DFT results

Formula & Space group & Case & Functional & Result \\
\hline
HgTa$_{3}$ & Pm-3n & - & PBEsol & density of states within about 0.2 eV of the Fermi level 1.547 states/eV per atom \\
Al$_{6}$Zn$_{2}$Au & P-62m & - & PBEsol & density of states within about 0.2 eV of the Fermi level 0.276 states/eV per atom \\
NiTaSi & F-43m & ε$_{biax}$ = +2% in the (001) plane, all other strains zero & HSE06 & density of states within about 0.2 eV of the Fermi level 0.509 states/eV per atom; mean Fermi velocity 5.105 10⁵ m/s; energy relative to the unstrained cell 15.72 meV/atom; mean in-plane stress, positive in tension 8.186 GPa \\
SnAu$_{2}$MgBa & I-4m2 & - & optB86b-vdW & density of states within about 0.2 eV of the Fermi level 0.551 states/eV per atom \\